Simulation summary

When the (110) Hf$_5$Ru$_4$V surface (P4/mmm) (film thickness 4.5 Å) is calculated with DFT (PBEsol) (remark: not the ground state; doubtful), the vacuum work function is 4.07 eV.
When the (110) MoV$_3$ surface (Fm$\bar{3}$m) (film thickness 6.4 Å) is calculated with HISS, the vacuum work function is 4.95 eV.
When the (100) CoGe$_2$Y surface (Cmcm) (film thickness 8.2 Å) is calculated with DFT-LDA, the vacuum work function is 3.80 eV.
We ran r2SCAN meta-GGA on a (101) surface slab of LaSc$_2$Y$_2$ (~12 Å thick, indexed on the ordered crystal's axes) and found that its vacuum work function is 3.02 eV.
When the (11-20) surface of BaSrPdGa (R3m) (6.7 Å film) is calculated with r2SCAN meta-GGA, the vacuum work function is 2.63 eV.
When the (100) Al$_2$Os surface (I4/mmm) (film thickness 9.5 Å) is calculated with r2SCAN meta-GGA (remark: doubtful), the vacuum work function is 4.27 eV.
We ran SOGGA on the (101) Ba$_4$Ca$_5$Sr$_4$ surface (I4/m) (film thickness 11.0 Å) and found that its vacuum work function is 2.51 eV.
We ran LAK on the (100) Mg$_2$N$_2$Zn surface (I4/mmm) (film thickness 9.4 Å) and found that its vacuum work function is 3.53 eV.
When a (100) surface slab of Ag$_3$Au$_8$ (slab thickness ca. 13 Å, Miller indices {510} in the underlying cubic lattice, Hg substitution at the outermost Au positions) is calculated with TM, the vacuum work function is 4.57 eV.
We ran SG4 on the (10$\bar{1}$1) omega-phase titanium surface (film thickness 6.8 Å) and found that its vacuum work function is 3.96 eV. In the lab, Ti (P63/mmc) shows a work function of 4.09 eV (thermionic emission).
When a (110) film of La3AuZn2 (about 8 Å thick, with Hg for the outermost Au) is calculated with DFT (PBEsol), the vacuum work function is 3.31 eV.
We ran DFT (PBEsol) on the (11$\bar{2}$0) LaNi$_4$Sn$_2$Y surface (P$\bar{6}$m2) (film thickness 10.9 Å) and found that its vacuum work function is 3.95 eV.
We ran DFT-LDA on the (100) face of ScNi$_2$B$_2$C (scandium nickel borocarbide) (I4/mmm) (film thickness 10.0 Å) and found that its vacuum work function is 4.73 eV.
We ran DFT-LDA on an atomically thin sheet of BiPd$_5$Se$_2$ (I4/mmm) (3-layer stack) and found that its vacuum work function is 4.85 eV.
We ran r2SCAN meta-GGA on a (110) surface slab of FePtSc$_2$ (~11 Å thick, outermost Fe replaced by Co) and found that its vacuum work function is 3.95 eV.
We ran HSE06 hybrid DFT on the (0001) Ta$_3$Te$_4$ surface (P6$_3$/m) (film thickness 8.9 Å) and found that its vacuum work function is 4.33 eV.